Sr+Zr co-substituted rocksalt GaN (cation-site fractions: 4.17% Sr, 4.17% Zr), fully relaxed Ga44Sr2Zr2N48 supercell, one special quasi-random structure | r²SCAN (remark: not checked against measurements) | lattice constant a 4.296 Å
monoclinic HfO2(001) sandwiched between Ti3AlC(001) electrodes, Al atom (bonded to 11 Ti at 2.81 to 2.97 Å; 3.1 Å from the defect's centre; 4.1 Å into the electrode from the electrode's other outer plane) at a Ti vacancy (4.1 Å into the electrode from the electrode's outer plane) in a stack | PBEsol ΔSCF on r²SCAN geometries (remark: atoms' shifts narrowly missed their lab check; one small model of the interface; the stack's own moments are left out; the frozen core made Al's shifts 12% off in test molecules) | core-level Al 2p binding-energy shift (relative to the mean line inside the electrode without the defect) -0.15 eV | initial-state part of the Al 2p shift (relative to the mean line inside the electrode without the defect) -0.11 eV | final-state (screening) part of the Al 2p shift (relative to the mean line inside the electrode without the defect) -0.04 eV
lone Zr adatom at a square-microfaceted A step on Pd(111) | PBEsol (remark: the adatom is metastable, as it's lower once it enters or rearranges the surface) | energy at the step's foot relative to the terrace -1.360 eV
the gas-phase ligand exchange Sc(CH3)2Cl + Al(CH3)3 → Sc(CH3)3 + Al(CH3)2Cl | ωB97X-D3(BJ) | reaction entropy at 298 K and 1 bar 13.9 J/(mol K) | zero-point contribution to the reaction enthalpy -4.2 kJ/mol
indium gallium oxide (amorphous, 2 In per 1 Ga), O atom (bonded to 3 In and 1 Ga; 3.15 Å from the defect) at an O vacancy with one H 2.8 Å away (charge -1; as H on metal; the missing O was bonded to 2 In and 2 Ga; the metals nearest to the vacant site are In at 1.8 Å, Ga at 1.9 Å, In at 2.2 Å, Ga at 2.5 Å and Ga at 3.6 Å) | LAK on r²SCAN geometries (remark: such values missed their lab check; a learned potential made the glass; metals trap two of the electrons, and in HSE06 such forms are almost never as stable as charge +1; includes a lasting rearrangement of the glass) | quadrupole coupling C_Q of ¹⁷O 1.94 MHz
Si, Ge-F pair (Ge_Si–F_i), net magnetization 1 μB (q = 0), 0 μB (q = -1), metastable geometry for q = -1 | HSE06 (remark: one charge is never the lowest (negative U); it has rearranged away from the named sites; the pair isn't bound at some charges; one charge would lose its carrier to a band; such energies were too low in their lab check) | vertical photoionization energy (electron release from charge -1) 0.14 eV | vertical emission energy if radiative (hole capture at charge -1) 1.00 eV
(2×1)-reconstructed Ge(100) surface with each dimer atom capped by one H, C atom (in CH3; bonded to 3 H, and to Ge of the surface) of reacted GaMe3 (split into C2H6Ga (on Ge) and CH3 (on Ge)), θ = 0.78 nm⁻² | PBEsol ΔSCF on r²SCAN+rVV10 geometries (remark: its lab check passed, but had no case like this; other products may be lower) | core-level C 1s binding energy (from the vacuum level of the adsorbate-free surface, calibrated to one measured line) 289.00 eV
CH2CHCH2-precovered Ir(211) (1.8 CH2CHCH2 per nm²) with adsorbed OH, periodic surface cell of 1.09 square nanometres | r²SCAN+rVV10//rev-vdW-DF2 (remark: the same calculation in rev-vdW-DF2 missed its lab check on clean surfaces) | formation energy (against H2O(g) and H2(g)) -0.67 eV | change in adsorption energy from the clean surface (positive if weaker) 0.16 eV